Calculated properties

r2SCAN meta-GGA gives a (0 0 1) slab of Ba8La15TiO32 (C2/m) (remark: may be polar) a surface energy γ of 0.7 J/m².
r²SCAN+rVV10 predicts that Th5GeSe4 (Immm) (remark: 97% if the elements aren't told apart) has a percentage area of the main crystallographic form in the equilibrium habit of 64 %.
r2SCAN meta-GGA gives Cd2TeO5 (P21/c) a net magnetization of 0.0 μB per atom.
r2SCAN meta-GGA predicts that Ti2CuGa (P4/mmm) (remark: the magnetic order is undecided) has a net magnetization of 0.4 μB per atom.
r2SCAN meta-GGA gives GdBiS3 (R3c) a density of 5.70 g/cc, an E_hull (compound itself excluded from the hull) of 37 meV per atom and a cohesive energy per atom of 4.38 eV/atom.
r2SCAN meta-GGA predicts that NaEuHg6 (P-6m2) has an elastic shear modulus of 10 GPa and an elastic modulus (E) of 27 GPa.
r2SCAN meta-GGA gives Sr7Pa4TiF44 (P1) (remark: the magnetic order is undecided) a net magnetization of 0.0 μB per atom.
HSE06 hybrid DFT predicts that Ta4Nb8O28BrF3 (Cmmm) has a calculated band gap with SOC of 3.18 eV, a density of 6.32 g/cc and an E_hull (compound itself excluded from the hull) of 88 meV per atom.
DFT (PBEsol) predicts that Nb2Se (C2/m) has a formation enthalpy of -0.6 eV/atom.
r²SCAN+rVV10 gives PbO (Pmn21) a net magnetization of 0.0 μB per atom.
DD-r²SCANH with spin-orbit coupling gives Tl4Mo5O17 (P-1) a calculated bandgap of 4.0 eV.
r2SCAN meta-GGA predicts that Ni3AuSi6 (R-3m) has a formation enthalpy of -0.3 eV/atom.